- SnTiS4 (space group P-3m1), biaxially strained by +2.4% in the (0001) plane, cell otherwise fixed: PBE+D3(BJ) average nearest-neighbor distance ⟨d_NN⟩ 2.520 angstrom, shortest bond length from Ti to its first coordination sphere 2.472 angstrom, longest Ti bond length in the first coordination shell 2.472 angstrom
- Ta2Si3C5 (space group R3m): SCAN (remark: doubtful: it includes the strain energy of another functional's geometry) formation energy -0.11 eV per atom
- SnOHCl (space group Pmm2): BLYP volume per atom 19.3 Å3/atom
- olivine Mg2SiO4, -0.75% [100] uniaxial strain: rigid-ion Morse (force field) elastic strain energy 0.267 meV/atom, σ (uniaxial, tension positive) -1.107 GPa
- GeHf2N4 (space group Pm): PET-OMat-S (machine-learned potential) bulk modulus B_0 121 GPa
- cubic TiCaO3: GW (G0W0@LDA) calculated direct gap E_g,dir 3.958 eV [experiment: TiCaO3 (orthorhombic perovskite, Pnma): smallest direct gap = 3.5 eV (Gamma-Gamma, approximate)]
- BiAsSe2Te, sheet: HSE (remark: doubtful) electron affinity χ 4.81 eV
- Ni4GeSi (space group C2/m): GGA-PBE (remark: doubtful: it includes the strain energy of another functional's geometry) formation energy -0.26 eV per atom
- ZrHfCaBaO6 (space group Pmmm): GGA-PBEsol longest Hf bond length in the first coordination shell 2.062 angstrom
- CuCrS2 (space group P-3m1): r²SCAN formation energy -0.71 eV per atom
- SbBr3 (space group C2/m), -1.6% [100] uniaxial strain: PBE+D3(BJ) longest Sb bond length in the first coordination shell 2.832 angstrom, average transverse strain 0.447 %
- CoWTa (space group P3m1): GGA-PBE density of states N(E) averaged over approximately E_F ± 0.2 eV 1.173 states/eV per atom, mean magnitude of the group velocity on the Fermi surface 3.000 10⁵ m/s, spin polarization P close to the Fermi level -14.96 %, highest spin moment of any atom 0.876 μ_B
- BiTe (space group Fm-3m), biaxial ε_∥ = +0.5%, (110) plane: DFT-LDA minimum optical phonon frequency ω_min at the Γ point (imaginary modes negative) 104.4 cm^-1
- laurionite (HPbOCl): GLLB-SC effective mass of electrons 0.93 m_0
- WVMo2S8 (space group P-6m2): DFT-LDA (remark: doubtful: it includes the strain energy of another functional's geometry) formation energy -1.17 eV per atom
- GaInNAs (space group R3m), biaxially strained by +2.4% in the (0001) plane, cell otherwise fixed: GGA-PBE calculated band gap 0.00 eV